Simulation summary

compound & space group & case & lab value & theory & remark & result \\
\hline
Nb$_{3}$W$_{4}$Mo & P4mm, No. 99 & - & - & MACE-MPA-0 (machine-learned potential) & - & C44 47.45 GPa; Voigt-Reuss-Hill Poisson ratio ν$_{VRH}$ 0.369; longitudinal sound velocity v$_{l}$ (polycrystalline) 5.263 km s⁻¹; polycrystalline transverse sound velocity 2.396 km s⁻¹; Debye temperature derived from elastic moduli 314.0 K \\
Sr$_{3}$PtIn$_{3}$Sn$_{2}$ & P31m, No. 157 & neutral Sn on the In site (Sn$_{\mathrm{In}}$), pure-element reservoirs, 27-atom supercell & - & r2SCAN-L & doubtful: it includes the strain energy of another functional's geometry & formation energy 0.1 eV \\
ordered Cd$_{0.4}$Zn$_{0.6}$Te & Cm, No. 8 & substitutional Ga impurity at the Cd site (Ga$_{\mathrm{Cd}}$) (site 2 of 2), substituted fraction x = 1/6 & - & r2SCAN+D3(BJ) & - & substitutional energy 1.3 eV \\
V (001) & Pm-3n, No. 223 & film thickness 8.9 Å & V (bcc, Im-3m): mean surface energy = 2.5 J/m² & CHGNet 0.3.0 (machine-learned potential) & - & surface energy per unit area 2.2 J/m² \\